Calculated properties

Q: What does DFT-r2SCAN give for Li6ZnO4 (P42/nmc)?
A: The lattice thermal conductivity along the most conductive direction at room temperature (BTE, r2SCAN) is 6.22 W m⁻¹ K⁻¹.